Within PBEsol on HSE06 geometries, Cl on O's site in cubic Y2O3 (Ia-3) (charge -1, spin 1, about C1 symmetry, nucleus: Y with 6 O at 2.23 to 2.36 Å, 5.45 Å from the atom with the most spin) (remark: hardly checked against measurements for such a metal; the orbital term is left out, and may be large; the isotropic part lacks core polarization) is found to have a ⁸⁹Y isotropic hyperfine coupling constant of -10.4 MHz and an anisotropic ⁸⁹Y hyperfine parameter b (A∥ = a + 2b) of -1.26 MHz.